Calculated properties

Na2CsSbO4 (I-42m) / r2SCAN / average Cs Bader charge: 0.83 e / average Na Bader charge: 0.88 e / average Sb Bader charge: 2.75 e / average O Bader charge: -1.34 e
TlSr4Sb3O (I4/mcm) / r²SCAN+rVV10 / heat of formation: -1.5 eV per atom
VMgCaF6 (P-31c) / r²SCAN+U shifted to the HSE06 gap / RI (long-wavelength limit): 1.45 / optical permittivity ε_opt: 2.10 / RI at 589 nm: 1.46 / long-wavelength birefringence: 0.008 / refractive-index anisotropy at 589 nm: 0.008 / Abbe value: 85
Pu2C3-type dicerium tricarbide / r2SCAN / volume: 15 Å^3/atom